First-principles data

formula, system, theory, remark, result
pristine Pt(111), "reaction [C4H9O3P]H* + HfCl4 → [C4H9O3P]HfCl3* + HCl at a full inhibitor layer of butylphosphonic acid (bound by BuPO3H2 → PC4H10O3* + ½ H2; 4.8 per nm²), lateral cell area 1.67 nm², under 10 Pa of gas", transition-state theory on rev-vdW-DF2//r2SCAN+rVV10, "not checked against measurements; from a constrained structure, not a true saddle; with estimated vibrations", "log10 of the site-normalised net rate (s⁻¹) at 150 °C, parallel reactions not considered -0.5; log10 of the site-normalised net rate (s⁻¹) at 250 °C, parallel reactions not considered -0.5; log10 of the site-normalised net rate (s⁻¹) at 350 °C, parallel reactions not considered -0.4"
clean (100)-oriented TiN surface, "reaction [C2F3O2]* + Mo(CO)6 → [C2F3O2]Mo(CO)5* + CO at a full inhibitor layer of CF3COOH (bound by CF3COOH → C2O2F3* + ½ H2; 5.6 per nm²), less one molecule per cell,, lateral cell area 1.78 nm², under 10 Pa of gas", transition-state theory on rev-vdW-DF2//r2SCAN+rVV10, "not checked against measurements; from a constrained structure, not a true saddle; the final products' energy is unknown; with estimated vibrations", "log10 of the site-normalised net rate (s⁻¹) at 150 °C, parallel reactions not considered -57.9; log10 of the site-normalised net rate (s⁻¹) at 250 °C, parallel reactions not considered -47.2; log10 of the site-normalised net rate (s⁻¹) at 350 °C, parallel reactions not considered -39.9"
pristine Mo(110), "reaction C3H8N* + H2 → NMe3 + H* at a full inhibitor layer of trimethylamine (bound by NMe3 → C3H8N* + ½ H2; 3.3 per nm²), lateral cell area 1.54 nm², under 10 Pa of gas", transition-state theory on r2SCAN+rVV10, this method missed its lab check on layers' densities and losses; the loss may only thin the layer; the saddle may be that of another motion, "log10 of the site-normalised net rate (s⁻¹) at 150 °C, parallel reactions not considered -6.9; log10 of the site-normalised net rate (s⁻¹) at 250 °C, parallel reactions not considered -3.0; log10 of the site-normalised net rate (s⁻¹) at 350 °C, parallel reactions not considered -0.4; log10 of the site-normalised net rate (s⁻¹) at 450 °C, parallel reactions not considered 1.4"
bare CoSi2(111) with the surface stacking sequence Si/Co/Si, "reaction Ru(tmm)(CO)3 → Ru(tmm)(CO)2* + CO* (Ru(tmm)(CO)3 = tricarbonyl(trimethylenemethane)ruthenium) at a full inhibitor layer of (dimethylamino)trimethylsilane (bound by SiMe3(NMe2) → SiC5H14N* + H*; 2.7 per nm²), lateral cell area 1.10 nm², under 10 Pa of gas", transition-state theory on rev-vdW-DF2//r2SCAN+rVV10, "not checked against measurements; a higher saddle may lie on the way; a spectator ligand has slipped on or left its metal; from a constrained structure, not a true saddle; the product can fall back, so it assumes a further step that takes 1 s; the top may be a constrained point on the way into the layer; with estimated vibrations", "log10 of the site-normalised net rate (s⁻¹) at 150 °C, parallel reactions not considered -38.3; log10 of the site-normalised net rate (s⁻¹) at 250 °C, parallel reactions not considered -34.0; log10 of the site-normalised net rate (s⁻¹) at 350 °C, parallel reactions not considered -31.1"
amorphous Al2O3 with 7.2 OH/nm², "reaction [C5H7O2]* + MoO2Cl2 → Cl* + [C5H7O2]MoO2Cl* at a full inhibitor layer of acetylacetone (enol) (bound by Hacac + OH* → C5H7O2* + H2O; 3.6 per nm²), less one molecule per cell,, lateral cell area 1.11 nm², under 10 Pa of gas", transition-state theory on r2SCAN+rVV10, "not checked against measurements; a surface atom is drawn up, over an unknown barrier; from a constrained structure, not a true saddle; one patch of a glass that a learned potential made; the product can fall back, so it assumes a further step that takes 1 s; the slab has a lower form; the top may be a constrained point on the way into the layer; with estimated vibrations", "log10 of the site-normalised net rate (s⁻¹) at 550 °C, parallel reactions not considered -12.3"
"SiOCH, modeled as methylated amorphous SiO2 with 2.8 Si-CH3 and 1.4 OH per nm²", "reaction [C2H3O2]* + CoCp(CO)2 → [C2H3O2]Co(C5H5)(CO)* + CO (CoCp(CO)2 = dicarbonyl(cyclopentadienyl)cobalt) at a full inhibitor layer of acetic acid (bound by AcOH + OH* → C2H3O2* + H2O; 0.7 per nm²), lateral cell area 1.45 nm², under 10 Pa of gas", transition-state theory on r2SCAN+rVV10, not checked against measurements; one patch of a glass that a learned potential made; the slab may have a lower form; with estimated vibrations, "log10 of the site-normalised net rate (s⁻¹) at 150 °C, parallel reactions not considered -19.1; log10 of the site-normalised net rate (s⁻¹) at 250 °C, parallel reactions not considered -15.7; log10 of the site-normalised net rate (s⁻¹) at 350 °C, parallel reactions not considered -13.3"
a-Si3N4 with 4.3 NH2/nm² and 4.3 NH/nm², "reaction N-H* + Hf(NMe2)4 → N-Hf(NMe2)3* + HNMe2 (Hf(NMe2)4 = tetrakis(dimethylamido)hafnium) at a full inhibitor layer of phenol (bound by phenol → C6H5O* + H*; 1.7 per nm²), less one molecule per cell,, lateral cell area 1.16 nm², under 10 Pa of gas", transition-state theory on rev-vdW-DF2//r2SCAN+rVV10, not checked against measurements; its edge-sharing tetrahedra may be unusually reactive; one patch of a glass that a learned potential made; the slab has a lower form; with estimated vibrations, "log10 of the site-normalised net rate (s⁻¹) at 150 °C, parallel reactions not considered 0.3; log10 of the site-normalised net rate (s⁻¹) at 250 °C, parallel reactions not considered -0.9; log10 of the site-normalised net rate (s⁻¹) at 350 °C, parallel reactions not considered -1.7"
pristine W(110), "reaction MoF6 → MoF5* + F* at a full inhibitor layer of ethanol (bound by EtOH → C2H5O* + ½ H2; 6.7 per nm²), lateral cell area 1.48 nm², under 10 Pa of gas", transition-state theory on rev-vdW-DF2//r2SCAN+rVV10, "not checked against measurements; from a constrained structure, not a true saddle; the adsorbed precursor is ionized, so this holds only at about one per cell; the rate leaves out the wait in a deeper state, so may be far too fast; the top may be a constrained point on the way into the layer; with estimated vibrations", "log10 of the site-normalised net rate (s⁻¹) at 250 °C, parallel reactions not considered 2.2; log10 of the site-normalised net rate (s⁻¹) at 400 °C, parallel reactions not considered 1.6; log10 of the site-normalised net rate (s⁻¹) at 550 °C, parallel reactions not considered -0.8"
hydroxylated (0001) face of hexagonal wurtzite ZnO with OH in bridging positions at 5.6 groups per nm², "reaction O-[C3H9Si]* + MoCl5 → O-MoCl4* + [C3H9Si]Cl at a full inhibitor layer of (dimethylamino)trimethylsilane (bound by SiMe3(NMe2) + H* → SiC3H9* + C2H7N; 2.8 per nm²), lateral cell area 1.44 nm², under 10 Pa of gas", transition-state theory on r2SCAN+rVV10, "not checked against measurements; a surface atom is drawn up, over an unknown barrier; from a constrained structure, not a true saddle; may be too low, as electrons probably enter the slab's coarsely sampled conduction band; other bonds change too; the polar slab has an unscreened field; the top may be a constrained point on the way into the layer; with estimated vibrations", "log10 of the site-normalised net rate (s⁻¹) at 250 °C, parallel reactions not considered -9.4; log10 of the site-normalised net rate (s⁻¹) at 400 °C, parallel reactions not considered -7.6; log10 of the site-normalised net rate (s⁻¹) at 550 °C, parallel reactions not considered -6.5"
"native cobalt oxide, modelled as wurtzite CoO(0001) with 5.7 bridging OH/nm²", "reaction [C2H5O]* + Ru(tmm)(CO)3 → [C2H5O]Ru(tmm)(CO)2* + CO (Ru(tmm)(CO)3 = tricarbonyl(trimethylenemethane)ruthenium) at a full inhibitor layer of ethanol (bound by EtOH + OH* → C2H5O* + H2O; 5.7 per nm²), lateral cell area 1.40 nm², under 10 Pa of gas", transition-state theory on r2SCAN+rVV10, "not checked against measurements; from a constrained structure, not a true saddle; the final products' energy is unknown; with estimated vibrations", "log10 of the site-normalised net rate (s⁻¹) at 150 °C, parallel reactions not considered -48.7; log10 of the site-normalised net rate (s⁻¹) at 250 °C, parallel reactions not considered -39.6; log10 of the site-normalised net rate (s⁻¹) at 350 °C, parallel reactions not considered -33.3"
bare (100)-oriented Si0.5Ge0.5 surface reconstructed into a p(2×2) pattern of tilted dimers, "reaction Si3H8 → SiH(SiH3)2* + H*, lateral cell area 1.22 nm², under 10 Pa of gas", transition-state theory on r2SCAN+rVV10, this method missed its lab check on sticking probabilities; a lower path may exist; one random arrangement of the alloy, "log10 of the site-normalised net rate (s⁻¹) at 150 °C, parallel reactions not considered 4.4; log10 of the site-normalised net rate (s⁻¹) at 250 °C, parallel reactions not considered 3.9; log10 of the site-normalised net rate (s⁻¹) at 350 °C, parallel reactions not considered 3.2; log10 of the site-normalised net rate (s⁻¹) at 450 °C, parallel reactions not considered 2.5"
H-passivated 4H-SiC(0001) with one H atom per top-layer Si, "reaction Si-H* + Ru(dmbd)(CO)3 → Si-Ru(CO)3(dmbd·H)* (Ru(dmbd)(CO)3 = tricarbonyl(2,3-dimethylbutadiene)ruthenium), lateral cell area 0.98 nm², under 10 Pa of gas", transition-state theory on optB88-vdW//r2SCAN+rVV10, "r2SCAN+rVV10 missed its lab check on sticking probabilities; on the hexagonally stacked one of this polytype's two terraces; the product can fall back, so it assumes a further step that takes 1 s; with estimated vibrations", "log10 of the site-normalised net rate (s⁻¹) at 150 °C, parallel reactions not considered -26.1; log10 of the site-normalised net rate (s⁻¹) at 250 °C, parallel reactions not considered -23.6; log10 of the site-normalised net rate (s⁻¹) at 350 °C, parallel reactions not considered -21.9; log10 of the site-normalised net rate (s⁻¹) at 450 °C, parallel reactions not considered -20.7"
pristine C54-TiSi2(001), "reaction Hf(MeCp)2Me2 → C14H19Hf* + H* (by C-H scission; Hf(MeCp)2Me2 = dimethylbis(methylcyclopentadienyl)hafnium), lateral cell area 1.57 nm², under 10 Pa of gas", transition-state theory on optB88-vdW//r2SCAN+rVV10, r2SCAN+rVV10 missed its lab check on sticking probabilities; assumes that the H is carried off; includes a rearrangement of the surface; other bonds change too; the slab has a lower form, "log10 of the site-normalised net rate (s⁻¹) at 150 °C, parallel reactions not considered 2.2; log10 of the site-normalised net rate (s⁻¹) at 250 °C, parallel reactions not considered 3.7; log10 of the site-normalised net rate (s⁻¹) at 350 °C, parallel reactions not considered 3.9; log10 of the site-normalised net rate (s⁻¹) at 450 °C, parallel reactions not considered 3.3"
dimerized Si(100)-(2×1) slab bearing one NH2 per dimer along one side of the row and one H per dimer along the other, "reaction N-H* + Hf(NMe2)4 → N-Hf(NMe2)3* + HNMe2 (Hf(NMe2)4 = tetrakis(dimethylamido)hafnium) at a full inhibitor layer of butanethiol (bound by BuSH + NH2* → C4H9S* + NH3; 3.4 per nm²), less one molecule per cell,, lateral cell area 1.18 nm², under 10 Pa of gas", transition-state theory on rev-vdW-DF2//r2SCAN+rVV10, not checked against measurements; an unconfirmed saddle; the separated products may be too high; with estimated vibrations, "log10 of the site-normalised net rate (s⁻¹) at 150 °C, parallel reactions not considered -9.3; log10 of the site-normalised net rate (s⁻¹) at 250 °C, parallel reactions not considered -8.8; log10 of the site-normalised net rate (s⁻¹) at 350 °C, parallel reactions not considered -8.4"
pristine Ru(0001), "reaction SiH2(NEt2)2 → SiH(NEt2)2* + H* (SiH2(NEt2)2 = bis(diethylamino)silane) at a full inhibitor layer of butanethiol (bound by BuSH → C4H9S* + ½ H2; 5.7 per nm²), less one molecule per cell,, lateral cell area 1.57 nm², under 10 Pa of gas", transition-state theory on rev-vdW-DF2//r2SCAN+rVV10, not checked against measurements; an unconfirmed saddle; assumes that the H is carried off; with estimated vibrations, "log10 of the site-normalised net rate (s⁻¹) at 150 °C, parallel reactions not considered -13.9; log10 of the site-normalised net rate (s⁻¹) at 250 °C, parallel reactions not considered -12.0; log10 of the site-normalised net rate (s⁻¹) at 350 °C, parallel reactions not considered -10.6"
pristine Co(0001), "reaction Ru(EtCp)(dmpd) → Ru(EtCp)* + dmpd* (Ru(EtCp)(dmpd) = (2,4-dimethylpentadienyl)(ethylcyclopentadienyl)ruthenium), lateral cell area 0.84 nm², under 10 Pa of gas", transition-state theory on r2SCAN+rVV10, "this method missed its lab check on sticking probabilities; a lower, reacted state exists; crowded by its periodic images; the product can fall back, so it assumes a further step that takes 1 s; with estimated vibrations", "log10 of the site-normalised net rate (s⁻¹) at 150 °C, parallel reactions not considered 4.2; log10 of the site-normalised net rate (s⁻¹) at 250 °C, parallel reactions not considered 4.1; log10 of the site-normalised net rate (s⁻¹) at 350 °C, parallel reactions not considered 3.9; log10 of the site-normalised net rate (s⁻¹) at 450 °C, parallel reactions not considered 3.0"
pristine Rh(111), "reaction Ru(tmm)(CO)3 → C7H5O3Ru* + H* (by C-H scission; Ru(tmm)(CO)3 = tricarbonyl(trimethylenemethane)ruthenium), lateral cell area 0.99 nm², under 10 Pa of gas", transition-state theory on r2SCAN+rVV10, this method missed its lab check on sticking probabilities; other bonds change too; r2SCAN+rVV10's magnetism here may be an artefact, "log10 of the site-normalised net rate (s⁻¹) at 150 °C, parallel reactions not considered 4.2; log10 of the site-normalised net rate (s⁻¹) at 250 °C, parallel reactions not considered 4.2; log10 of the site-normalised net rate (s⁻¹) at 350 °C, parallel reactions not considered 4.1; log10 of the site-normalised net rate (s⁻¹) at 450 °C, parallel reactions not considered 4.1"
"monoclinic ZrO2(-111), hydroxylated (4.5 bridging OH per nm²)", "reaction Ru(tmm)(CO)3 → Ru(tmm)(CO)2* + CO (Ru(tmm)(CO)3 = tricarbonyl(trimethylenemethane)ruthenium) at a full inhibitor layer of ethanol (bound by EtOH + OH* → C2H5O* + H2O; 4.5 per nm²), lateral cell area 1.33 nm², under 10 Pa of gas", transition-state theory on rev-vdW-DF2//r2SCAN+rVV10, "not checked against measurements; a higher saddle may lie on the way; from a constrained structure, not a true saddle; other bonds change too; the constraint may raise the top; with estimated vibrations", "log10 of the site-normalised net rate (s⁻¹) at 150 °C, parallel reactions not considered -38.4; log10 of the site-normalised net rate (s⁻¹) at 250 °C, parallel reactions not considered -31.2; log10 of the site-normalised net rate (s⁻¹) at 350 °C, parallel reactions not considered -26.3"
product state of O-H* + Ru(EtCp)(dmpd) → O-Ru(EtCp)* + Hdmpd on a-HfO2 at 6.7 OH nm⁻², "reaction Ru(EtCp)* + H2 → RuH* + EtCpH, lateral cell area 1.19 nm², under 10 Pa of gas", transition-state theory on optB88-vdW//r2SCAN+rVV10, "not checked against measurements; from a constrained structure, not a true saddle; one patch of a glass that a learned potential made; the reference surface relaxed to a lower form; with estimated vibrations", "log10 of the site-normalised net rate (s⁻¹) at 150 °C, parallel reactions not considered -28.0; log10 of the site-normalised net rate (s⁻¹) at 250 °C, parallel reactions not considered -21.1; log10 of the site-normalised net rate (s⁻¹) at 350 °C, parallel reactions not considered -16.5; log10 of the site-normalised net rate (s⁻¹) at 450 °C, parallel reactions not considered -13.2"
bare Cu(111), "reaction [C6H6N]* + RuCpEt(CO)2 → Et* + [C6H6N]Ru(C5H5)(CO)2 (RuCpEt(CO)2 = dicarbonyl(cyclopentadienyl)(ethyl)ruthenium) at a full inhibitor layer of aniline (bound by aniline → C6H6N* + ½ H2; 5.4 per nm²), 1.48 nm² cell, gas at 10 Pa", transition-state theory on optB88-vdW//r2SCAN+rVV10, "not checked against measurements; a surface atom is drawn up, over an unknown barrier; an inhibitor lifts off the surface, over an unknown barrier; from a constrained structure, not a true saddle; the final products' energy is unknown; with estimated vibrations", "log10 of the site-normalised net rate (s⁻¹) at 150 °C, parallel reactions not considered -31.4; log10 of the site-normalised net rate (s⁻¹) at 250 °C, parallel reactions not considered -25.8; log10 of the site-normalised net rate (s⁻¹) at 350 °C, parallel reactions not considered -21.9"
"amorphous WO3 with an OH density of 4.1 nm⁻², as a model of native W oxide", "reaction O-H* + HfCl4 → O-HfCl3* + HCl at a full inhibitor layer of trimethoxy(propyl)silane (bound by Si(nPr)(OMe)3 + H* → SiC5H13O2* + CH4O; 2.0 per nm²), less one molecule per cell,, lateral cell area 1.46 nm², under 10 Pa of gas", transition-state theory on HSE06-D3(BJ)//r2SCAN+rVV10, not checked against measurements; an unconfirmed saddle; one patch of a glass that a learned potential made; other bonds change too; with estimated vibrations, "log10 of the site-normalised net rate (s⁻¹) at 150 °C, parallel reactions not considered -2.9; log10 of the site-normalised net rate (s⁻¹) at 250 °C, parallel reactions not considered 0.2; log10 of the site-normalised net rate (s⁻¹) at 350 °C, parallel reactions not considered 1.6"
clean (110)-oriented NiAl surface, "reaction [C4H9S]* + MoCl5 → Cl* + [C4H9S]MoCl4 at a full inhibitor layer of butanethiol (bound by BuSH → C4H9S* + ½ H2; 6.5 per nm²), less one molecule per cell,, lateral cell area 0.92 nm², under 10 Pa of gas", transition-state theory on optB88-vdW//r2SCAN+rVV10, "not checked against measurements; a lower path may exist; each molecule is taken to wait as the bound ion; from a constrained structure, not a true saddle; the adsorbed precursor is ionized, so this holds only at about one per cell; the reference layer relaxed to a lower form; the top may be a constrained point on the way into the layer; with estimated vibrations", "log10 of the site-normalised net rate (s⁻¹) at 250 °C, parallel reactions not considered -6.9; log10 of the site-normalised net rate (s⁻¹) at 400 °C, parallel reactions not considered -4.4; log10 of the site-normalised net rate (s⁻¹) at 550 °C, parallel reactions not considered -3.7"
amorphous MoO3 with 4.1 OH/nm² (model of the native oxide on Mo), "reaction BuPO3H2* → BuPO3H2 at a full inhibitor layer of butylphosphonic acid (bound by BuPO3H2 + OH* → PC4H10O3* + H2O; 3.4 per nm²), surface cell area 1.46 nm²", transition-state theory on HSE06-D3(BJ)//r2SCAN+rVV10, "r2SCAN+rVV10 missed its lab check on layers' densities and losses; from a constrained structure, not a true saddle; one patch of a glass that a learned potential made; with estimated vibrations", "log10 of the site-normalised net rate (s⁻¹) at 150 °C, parallel reactions not considered -4.1; log10 of the site-normalised net rate (s⁻¹) at 250 °C, parallel reactions not considered 0.7; log10 of the site-normalised net rate (s⁻¹) at 350 °C, parallel reactions not considered 3.7; log10 of the site-normalised net rate (s⁻¹) at 450 °C, parallel reactions not considered 5.3"
"AlN(0001), with NH2 on three in four of the top Al atoms and NH3 on the rest, carrying the product of N-H* + MoO2(acac)2 → N-MoO(OH)(acac)2*", "reaction MoO(OH)(acac)2* + H2 → MoHO(OH)(acac)* + Hacac, lateral cell area 1.00 nm², under 10 Pa of gas", transition-state theory on HSE06-D3(BJ)//r2SCAN+rVV10, not checked against measurements; an unconfirmed saddle; the adsorbed and transition states count from slightly different forms of the surface; the polar slab has an unscreened field; the precursor's own reaction is doubtful; the saddle covers only part of the step; with estimated vibrations, "log10 of the site-normalised net rate (s⁻¹) at 150 °C, parallel reactions not considered -6.8; log10 of the site-normalised net rate (s⁻¹) at 250 °C, parallel reactions not considered -4.8; log10 of the site-normalised net rate (s⁻¹) at 350 °C, parallel reactions not considered -3.4; log10 of the site-normalised net rate (s⁻¹) at 450 °C, parallel reactions not considered -2.3"
"bare cubic TaN(100), distorted", "reaction BuSH → SBu* + H* (by S-H scission, with the H going to the surface's N; BuSH = butanethiol), 1.54 nm² cell, gas at 10 Pa", transition-state theory on rev-vdW-DF2//r2SCAN+rVV10, "this method missed its lab check on sticking probabilities; a structure isn't fully relaxed; its electronic state is in doubt; the ideal slab's distortion is peculiar to this cell; the product can fall back, so it assumes a further step that takes 1 s; with estimated vibrations", "log10 of the site-normalised net rate (s⁻¹) at 150 °C, parallel reactions not considered -0.6; log10 of the site-normalised net rate (s⁻¹) at 250 °C, parallel reactions not considered -3.0; log10 of the site-normalised net rate (s⁻¹) at 350 °C, parallel reactions not considered -4.8; log10 of the site-normalised net rate (s⁻¹) at 450 °C, parallel reactions not considered -6.1"